Computed values

Task: estimate the ωB97X-D3(BJ) result for the gas-phase abstraction MoO2Br2 + SiCl3 → MoO2Br + SiBrCl3.
Answer: entropy change from separated reactants to the transition state on the doublet potential energy surface at 298 K and 1 bar -177.1 J/(mol K) and ZPE(TS) − ΣZPE(isolated reactants) for the doublet path 2.2 kJ mol⁻¹

Task: estimate the ωB97X-D3(BJ) result for the gas-phase protolysis Ir(MeCp)(chd) + CH3OH → Ir(CH3O)(chd) + MeCpH (MeCpH: 1-methylcyclopentadiene, chd: 1,3-cyclohexadiene).
Answer: activation entropy at 298 K and 1 bar relative to the separated reactants on the singlet surface -159.6 J/(mol K) and ZPE(TS) − ΣZPE(isolated reactants) for the singlet path -11.0 kJ mol⁻¹

Q: What does ωB97X-D3(BJ) give for the gas-phase reaction CoCp(CO)2 + Si(CH3)(OSiH3)3 → Co(CH3)(CO)2 + Si(OSiH3)3(cyclo[CHCHCHCHCH]) (second reactant: a molecular model of a methyl; surface modeled: a low-k organosilicate)?
A: The Δ‡S at 298 K and 1 bar (triplet path, vs. separated reactants) is -200.7 J/(mol K) and the ZPE correction to ΔH‡ (triplet surface, relative to separated reactants) is -5.2 kJ mol⁻¹.

Task: estimate the ωB97X-D3(BJ) result for the protolytic elimination of HCl from SiHCl$_3$ + H$_2$O$_2$ to form SiHCl$_2$OOH in the gas phase.
Answer: activation entropy at 298 K and 1 bar relative to the separated reactants on the singlet surface -162.3 J/(mol K) and ZPE(TS) − ΣZPE(isolated reactants) for the singlet path -5.4 kJ mol⁻¹

Task: estimate the ωB97X-D3(BJ) (ωB97X-V for some structures) result for the gas-phase reaction MoCl5 + Si(NH2)4 → Mo(NHSi(NH2)3)Cl4 + HCl (second reactant: a molecular model of an amino group; surface modeled: silicon nitride) (remark: another of the model's groups binds in the highest saddle, which may lie too low).
Answer: entropy change from separated reactants to the transition state on the doublet potential energy surface at 298 K and 1 bar -196.2 J/(mol K) and ZPE(TS) − ΣZPE(isolated reactants) for the doublet path 2.7 kJ mol⁻¹

Q: What does ωB97X-D3(BJ) give for the gas-phase oxidative addition of NH$_3$ to Ru(tmm)(CO)$_2$ to give RuH(NH$_2$)(tmm)(CO)$_2$ (tmm: trimethylenemethane)?
A: The activation entropy at 298 K and 1 bar relative to the separated reactants on the singlet surface is -150.0 J/(mol K) and the ZPE(TS) − ΣZPE(isolated reactants) for the singlet path is -3.1 kJ mol⁻¹.

Task: estimate the ωB97X-D3(BJ) result for the oxidative-addition pathway from Ir(acac)(CO)$_2$ + Si$_2$H$_6$ to Ir(SiH$_3$)$_2$(acac)(CO)$_2$ in the gas phase (acac: acetylacetonate).
Answer: activation entropy at 298 K and 1 bar relative to the separated reactants on the singlet surface -168.3 J/(mol K) and ZPE(TS) − ΣZPE(isolated reactants) for the singlet path 4.2 kJ mol⁻¹

Q: What does ωB97X-D3(BJ) give for the gas-phase protolysis RhCl(CO)2 + H2O2 → Rh(OOH)(CO)2 + HCl?
A: The activation entropy at 298 K and 1 bar relative to the separated reactants on the singlet surface is -170.4 J/(mol K) and the ZPE(TS) − ΣZPE(isolated reactants) for the singlet path is -3.8 kJ mol⁻¹.

Q: What does ωB97X-D3(BJ) give for the gas-phase ligand exchange IrF6 + SiH3N(CH3)2 → Ir(N(CH3)2)F5 + SiH3F?
A: The activation entropy at 298 K and 1 bar (from separated reactants, quartet path) is -138.4 J/(mol K) and the zero-point contribution to the activation enthalpy (from separated reactants, quartet path) is -4.6 kJ/mol.

Task: estimate the ωB97X-D3(BJ) result for TiF$_4$ + SiH$_2$I$_2$ → TiF$_3$I + SiH$_2$FI (gas-phase ligand exchange).
Answer: activation entropy at 298 K and 1 bar relative to the separated reactants on the singlet surface -161.5 J/(mol K) and ZPE(TS) − ΣZPE(isolated reactants) for the singlet path 3.5 kJ mol⁻¹

Q: What does ωB97X-D3(BJ) give for the gas-phase protolysis Ir(acac)3 + HCl → Ir(acac)2Cl + Hacac (Hacac: acetylacetone (enol), acac: acetylacetonate)?
A: The activation entropy at 298 K and 1 bar relative to the separated reactants on the singlet surface is -136.4 J/(mol K) and the ZPE(TS) − ΣZPE(isolated reactants) for the singlet path is 8.6 kJ mol⁻¹.

Task: estimate the ωB97X-D3(BJ) result for the gas-phase reaction HfCl4 + SiH3NHSiH3 → Hf(N(SiH3)2)Cl3 + HCl (second reactant: a molecular model of an imide bridge; surface modeled: silicon nitride) (remark: another of the model's groups binds in the highest saddle, which may lie too low).
Answer: activation entropy at 298 K and 1 bar relative to the separated reactants on the singlet surface -176.8 J/(mol K) and ZPE(TS) − ΣZPE(isolated reactants) for the singlet path -5.7 kJ mol⁻¹

Task: estimate the ωB97X-D3(BJ) result for SnCl$_2$ + Si$_2$H$_6$ → SnHCl + SiH$_3$SiH$_2$Cl (gas-phase ligand exchange).
Answer: activation entropy at 298 K and 1 bar relative to the separated reactants on the singlet surface -163.3 J/(mol K) and ZPE(TS) − ΣZPE(isolated reactants) for the singlet path 3.4 kJ mol⁻¹

Q: What does ωB97X-D3(BJ) give for the gas-phase reaction HfCpCl3 + Si(OH)(OSiH3)3 → HfCp(OH)Cl2 + SiCl(OSiH3)3 (second reactant: a molecular model of a lone silanol; surface modeled: silica) (remark: another of the model's groups binds in the highest saddle, which may lie too low)?
A: The activation entropy at 298 K and 1 bar relative to the separated reactants on the singlet surface is -270.4 J/(mol K) and the ZPE(TS) − ΣZPE(isolated reactants) for the singlet path is 8.6 kJ mol⁻¹.

Q: What does ωB97X-D3(BJ) (ωB97X-V for some structures) give for the gas-phase reaction MoOF4 + cyclo[OSiH2OSiH2OSiH2] → MoO(OSiH2OSiH2OSiH2F)F3 (second reactant: a molecular model of a siloxane ring of three Si; surface modeled: silica)?
A: The activation entropy at 298 K and 1 bar relative to the separated reactants on the singlet surface is -170.4 J/(mol K) and the ZPE(TS) − ΣZPE(isolated reactants) for the singlet path is 2.7 kJ mol⁻¹.

Q: What does ωB97X-D3(BJ) give for the gas-phase reaction MoO2Br2 + SiH(OSiH3)3 → MoH(O)(OSi(OSiH3)3)Br2 (second reactant: a molecular model of a hydride; surface modeled: silica)?
A: The activation entropy at 298 K and 1 bar relative to the separated reactants on the singlet surface is -204.3 J/(mol K) and the ZPE(TS) − ΣZPE(isolated reactants) for the singlet path is 3.5 kJ mol⁻¹.